DFT results

When RaCd$_{2}$Sb$_{2}$ (space group P$\bar{3}$m1, #164) is calculated with hybrid DFT (HSE06), the volume is 34.0 Å³/atom.
We ran WC on the (010) surface of Ag2CuZn3 (space group Cmmm) (19.0 Å film) and found that its work function is 4.52 eV.
We ran PET-OMat-S (machine-learned potential) on Ta$_{8}$Rh (space group I4/mmm, #139) and found that its lowest optical phonon at the zone centre (negative if imaginary) is 87.46 cm⁻¹.
We ran r2SCAN+rVV10 on neutral H$_{\mathrm{i}}$ in Ba$_{5}$Bi$_{2}$O$_{2}$ (space group P4/mmm, #123) (36 atoms per supercell, pure elements as reference) (remark: doubtful: it includes the strain energy of another functional's geometry) and found that its defect formation energy is 0.35 eV.